First-principles data

HSE06 hybrid DFT predicts that a C dangling bond (backed by three Si, a C adatom over a second-layer C) with N in place of the C near the interface of SiO2 on the polar faces of 4H-SiC (0.4 Å into the amorphous SiO2 from interface 1, the Si face, (0001), of 4H-SiC against SiO2) (remark: one site in one model) has a total spin magnetisation in charge state +1 of 1 Bohr magnetons, a d_min of the N atom (bond to Si, q = +1) of 1.811 Å, an intrinsic atomic orbital (IAO) partial charge of N in charge state +1 of -0.75 e and a largest atomic Hirshfeld spin population, on N, charge state +1 of 0.71 Bohr magnetons. HSE06 hybrid DFT predicts that a Ga vacancy near the interface of Al2O3 on GaN(0001) (3.4 Å inside GaN from its Ga-polar (0001) interface with Al2O3 (interface 1), bonded to 4 N) (remark: one site in one model; the defect moves or rebonds away from this site) has a total spin magnetisation in charge state +3 of 0.00 Bohr magnetons and a shortest N–N internuclear distance across the vacancy with defect charge q = +3 of 1.35 Å. HSE06 hybrid DFT predicts that an O vacancy–NH complex near the amorphous SiO2/amorphous InGaZnO4 interface (model 2) (z = 0.5 Å into amorphous InGaZnO4, with z = 0 at interface 1) (remark: one site in one model) has a total spin magnetisation in charge state +1 of 1 Bohr magnetons and a largest atomic Hirshfeld spin population, on N, charge state +1 of 0.75 Bohr magnetons.